{"formula": "triclinic Nd2Mn3Sb4S12", "sg": "P-1", "xc": "HSE06 hybrid DFT", "remark": "4f levels left out", "theoretical band gap Eg [eV]": 1.74}
{"formula": "Dy6TlSi2", "sg": "P-62m", "xc": "r2SCAN meta-GGA", "theoretical density [g/cc]": 8.62, "energy relative to competing phases [meV atom⁻¹]": 82, "D(EF) [per eV per atom]": 0.46}
{"formula": "MnFe2Co3", "sg": "P4/mmm", "xc": "r2SCAN meta-GGA", "largest atomic magnetic moment [Bohr magnetons]": 3.34, "μ0M [T]": 2.36, "Fermi-level spin polarization magnitude [%]": 78, "FM stabilisation energy against the most favourable competing order [meV per magnetic atom]": 183}
{"formula": "Ba8Mn8O21", "sg": "Pm", "case": "gap: HSE06, wavelength: 589, thickness: 500", "xc": "r2SCAN+U with independent particles and HSE06's gap, at 589 nm", "sub-direct-gap refractive index n(589 nm)": 2.35, "Δn at 589 nm (for hν < direct Eg)": 0.099}
{"formula": "trigonal SrBi2O6", "sg": "P-31m", "case": "(0001) surface", "xc": "r2SCAN meta-GGA", "remark": "perhaps lowered by a distortion", "surface energy [J/m²]": 1.48}
{"formula": "CuHg2AlTe4", "sg": "I-4", "xc": "HSE06 hybrid DFT", "magnetic moment [Bohr magnetons per atom]": 0.00}
{"formula": "tetragonal MnFe8", "sg": "I4/mmm", "case": "(3 3 2) surface", "xc": "r2SCAN meta-GGA", "surface energy [J/m²]": 2.49}
{"formula": "tetragonal MgHf4N5", "sg": "I4/m", "xc": "phonons alone in r2SCAN, at 300 K", "electron mean free path λ at room temperature (r2SCAN) [nm]": 7.4}